Calculated properties

Crystal  System  Functional  Remark  Result
bare W(110) slab  surface W atom (bonded to 10 W, and to O and 2 N of the adsorbate; 0.1 Å above the adsorbate-free surface's top heavy atom) beside intact adsorbed N2O, areal coverage of 0.88 per square nanometer  r²SCAN ΔSCF on r²SCAN+rVV10 geometries  its lab check passed, but had no case like this; at best metastable, as a reacted form is lower  core-level W 4f7/2 binding energy (from the Fermi level, calibrated to one measured line) 31.70 eV; core-level W 4f7/2 binding-energy shift (relative to the substrate's own line) 0.31 eV; initial-state part of the W 4f7/2 shift (relative to the substrate's own line) 0.43 eV; final-state (screening) part of the W 4f7/2 shift (relative to the substrate's own line) -0.12 eV
a-Al2O3/a-InGaZn4O7 stack  added W atom (bonded to 6 O at 1.77 to 2.12 Å; 2.7 Å into the amorphous InGaZn4O7 from the interface) at W on Zn's site with added H (charge +5; 1.9 Å into the amorphous InGaZn4O7 from the interface) in a stack  HSE06 ΔSCF  atoms' shifts narrowly missed their lab check; one small model of the interface; includes a wider rearrangement of the stack; an unsure alignment  core-level W 4f7/2 binding energy (from the valence band maximum of amorphous InGaZn4O7, calibrated to one measured line) 33.86 eV